Computed values

crystal & case & functional & remark & result \\
\hline
amorphous indium zinc oxide with an atomic In:Zn ratio of 1:2 & nearest metal to an H on metal at an O vacancy holding two H (charge 0) & HSE06 on r²SCAN geometries & such values missed their lab check; a learned potential made the glass & mean abs(C_Q) of ⁶⁷Zn for 4 sites with Zn as that atom 19.6 MHz; smallest magnitude of C_Q = e²qQ/h for ⁶⁷Zn among 4 sites where the species is Zn 14.8 MHz; largest absolute ⁶⁷Zn NQCC (C_Q) of 4 sites with Zn in that position 23.7 MHz; standard deviation (1σ) of the magnitude of the ⁶⁷Zn quadrupolar coupling constant C_Q over 4 Zn sites 4.4 MHz \\
amorphous indium zinc oxide with an atomic In:Zn ratio of 1:1 & metal with a share of the trapped electrons at interstitial H (charge -1; with two electrons trapped on metals) & HSE06 on r²SCAN geometries & such values missed their lab check; a learned potential made the glass; some sites may ionize in a larger cell; most sites include a lasting rearrangement of the glass; most sites are probably less stable than at charge +1 & mean abs(C_Q) of ⁶⁷Zn for 6 sites with Zn as that atom 13.7 MHz; smallest magnitude of C_Q = e²qQ/h for ⁶⁷Zn among 6 sites where the species is Zn 9.9 MHz; largest absolute ⁶⁷Zn NQCC (C_Q) of 6 sites with Zn in that position 19.6 MHz; standard deviation (1σ) of the magnitude of the ⁶⁷Zn quadrupolar coupling constant C_Q over 6 Zn sites 3.8 MHz \\
amorphous indium zinc oxide with an atomic In:Zn ratio of 1:5 & nearest metal to an H on metal at an O vacancy holding one H (charge -1; with two electrons trapped on metals) & LAK on r²SCAN geometries & such values missed their lab check; a learned potential made the glass; most sites may ionize in a larger cell; most sites are probably less stable than at charge +1 & mean abs(C_Q) of ⁶⁷Zn for 4 sites with Zn as that atom 13.4 MHz; smallest magnitude of C_Q = e²qQ/h for ⁶⁷Zn among 4 sites where the species is Zn 12.4 MHz; largest absolute ⁶⁷Zn NQCC (C_Q) of 4 sites with Zn in that position 14.4 MHz; standard deviation (1σ) of the magnitude of the ⁶⁷Zn quadrupolar coupling constant C_Q over 4 Zn sites 1.0 MHz \\
InGaZnO4 (amorphous, low density, 5.24 g/cm³) & metal with a share of the trapped electrons at an O vacancy (charge 0) & r2SCAN meta-GGA & such values missed their lab check; a learned potential made the glass; some sites aren't minima in HSE06; some sites include a lasting rearrangement of the glass & mean abs(C_Q) of ⁶⁷Zn for 15 sites with Zn as that atom 31.7 MHz; smallest magnitude of C_Q = e²qQ/h for ⁶⁷Zn among 15 sites where the species is Zn 6.6 MHz; largest absolute ⁶⁷Zn NQCC (C_Q) of 15 sites with Zn in that position 47.4 MHz; standard deviation (1σ) of the magnitude of the ⁶⁷Zn quadrupolar coupling constant C_Q over 15 Zn sites 11.4 MHz; size of the quadrupole coupling C_Q of ⁶⁷Zn (mean over the 6 sites where it's bonded to 2 O) 41.5 MHz; size of the quadrupole coupling C_Q of ⁶⁷Zn (mean over the 8 sites where it's bonded to 3 O) 24.3 MHz \\
non-crystalline In–Ga–Zn oxide with [In]:[Ga]:[Zn] = 4:1:1 & nearest metal to an H on metal at interstitial H (charge -1) & r2SCAN meta-GGA & such values missed their lab check; a learned potential made the glass; some sites include a lasting rearrangement of the glass; most sites probably have a lower form & mean abs(C_Q) of ⁶⁷Zn for 5 sites with Zn as that atom 22.2 MHz; smallest magnitude of C_Q = e²qQ/h for ⁶⁷Zn among 5 sites where the species is Zn 17.9 MHz; largest absolute ⁶⁷Zn NQCC (C_Q) of 5 sites with Zn in that position 31.5 MHz; standard deviation (1σ) of the magnitude of the ⁶⁷Zn quadrupolar coupling constant C_Q over 5 Zn sites 5.7 MHz \\
non-crystalline In–Ga–Zn oxide with [In]:[Ga]:[Zn] = 5:1:6 & nearest metal to an H on metal at an O vacancy holding one H (charge -1; with two electrons trapped on metals) & r2SCAN meta-GGA & such values missed their lab check; a learned potential made the glass; most sites may ionize in a larger cell; some sites include a lasting rearrangement of the glass; most sites are probably less stable than at charge +1 & mean abs(C_Q) of ⁶⁷Zn for 4 sites with Zn as that atom 18.8 MHz; smallest magnitude of C_Q = e²qQ/h for ⁶⁷Zn among 4 sites where the species is Zn 12.0 MHz; largest absolute ⁶⁷Zn NQCC (C_Q) of 4 sites with Zn in that position 24.1 MHz; standard deviation (1σ) of the magnitude of the ⁶⁷Zn quadrupolar coupling constant C_Q over 4 Zn sites 5.0 MHz \\
amorphous indium zinc oxide with an atomic In:Zn ratio of 2:1 & nearest metal to an H on metal at interstitial H (charge -1) & r2SCAN meta-GGA & such values missed their lab check; a learned potential made the glass; most sites probably have a lower form & mean abs(C_Q) of ⁶⁷Zn for 4 sites with Zn as that atom 19.7 MHz; smallest magnitude of C_Q = e²qQ/h for ⁶⁷Zn among 4 sites where the species is Zn 16.5 MHz; largest absolute ⁶⁷Zn NQCC (C_Q) of 4 sites with Zn in that position 22.6 MHz; standard deviation (1σ) of the magnitude of the ⁶⁷Zn quadrupolar coupling constant C_Q over 4 Zn sites 2.5 MHz \\
non-crystalline In–Ga–Zn oxide with [In]:[Ga]:[Zn] = 2:1:2 & metal atom (of those within 4 Å) whose 1s level changes most at interstitial H (charge +1) & HSE06 on r²SCAN geometries & such values missed their lab check; a learned potential made the glass; some sites aren't minima in HSE06; some sites include a lasting rearrangement of the glass & mean abs(C_Q) of ⁶⁷Zn for 7 sites with Zn as that atom 21.9 MHz; smallest magnitude of C_Q = e²qQ/h for ⁶⁷Zn among 7 sites where the species is Zn 12.1 MHz; largest absolute ⁶⁷Zn NQCC (C_Q) of 7 sites with Zn in that position 28.2 MHz; standard deviation (1σ) of the magnitude of the ⁶⁷Zn quadrupolar coupling constant C_Q over 7 Zn sites 6.5 MHz \\
amorphous In-Ga-Zn oxide (In:Ga:Zn = 10:1:1) & metal atom (of those within 4 Å) whose 1s level changes most at interstitial H (charge +1) & HSE06 on r²SCAN geometries & such values missed their lab check; a learned potential made the glass & mean abs(C_Q) of ⁶⁷Zn for 5 sites with Zn as that atom 23.5 MHz; smallest magnitude of C_Q = e²qQ/h for ⁶⁷Zn among 5 sites where the species is Zn 13.1 MHz; largest absolute ⁶⁷Zn NQCC (C_Q) of 5 sites with Zn in that position 36.4 MHz; standard deviation (1σ) of the magnitude of the ⁶⁷Zn quadrupolar coupling constant C_Q over 5 Zn sites 9.2 MHz \\
amorphous In-Ga-Zn oxide (In:Ga:Zn = 4:2:3) & metal atom (of those within 4 Å) whose 1s level changes most at interstitial H (charge +1) & HSE06 on r²SCAN geometries & such values missed their lab check; a learned potential made the glass; some sites include a lasting rearrangement of the glass & mean abs(C_Q) of ⁶⁷Zn for 11 sites with Zn as that atom 23.6 MHz; smallest magnitude of C_Q = e²qQ/h for ⁶⁷Zn among 11 sites where the species is Zn 11.0 MHz; largest absolute ⁶⁷Zn NQCC (C_Q) of 11 sites with Zn in that position 40.9 MHz; standard deviation (1σ) of the magnitude of the ⁶⁷Zn quadrupolar coupling constant C_Q over 11 Zn sites 9.7 MHz \\